Calculated properties

[r²SCAN+rVV10] a 4-atom Re cluster on α-cristobalite SiO2(101) with 4.9 single silanols per nm² (remark: this method missed its lab check; reactions weren't searched for, so a lower one may exist): energy of a form that breaks surface bonds, relative to the lowest intact form = -2.23 eV
[r²SCAN+rVV10] a 2-atom Pd cluster on monolayer 1T-HfS2 (remark: this method missed its lab check; reactions weren't searched for, so a lower one may exist): energy of a form that breaks surface bonds, relative to the lowest intact form = -0.27 eV
[r²SCAN+rVV10] Ru cluster of 3 atoms on β-Si3N4(10-10) carrying 4.5 NH2/nm² and 4.5 NH/nm² (remark: this method missed its lab check; reactions weren't searched for, so a lower one may exist): energy of a form that breaks surface bonds, relative to the lowest intact form = -1.20 eV
[r²SCAN+rVV10] 3-atom W cluster on the bare α-MoO3(010) surface (remark: this method missed its lab check; reactions weren't searched for, so a lower one may exist): energy of a form that breaks surface bonds, relative to the lowest intact form = -0.51 eV